DFT results

AlScN2 in P2/m, no. 10; r2SCAN; unit-cell parameter a 5.261 Å; length of lattice vector b 3.033 Å; lattice constant c 7.435 Å
Mg2SrI6, two-dimensional structure; HSE06; unit-cell parameter a 4.343 Å; length of lattice vector b 23.01 Å; vertical height h between the lowest and highest atoms 3.585 Å
La3SiN3O2 in Fmm2, no. 42; r2SCAN; unit-cell parameter a 9.701 Å; length of lattice vector b 11.12 Å; lattice constant c 9.554 Å
Cu2MnSiSe4 in Pmn21, Pd substituting for Cu, 1 in 8; HSE06; unit-cell parameter a 7.934 Å; length of lattice vector b 6.875 Å; lattice constant c 6.529 Å; ⟨d_NN⟩ (dopant site, 4-fold coordination) 2.588 Å; ΔV_atom/V_atom 0.296 %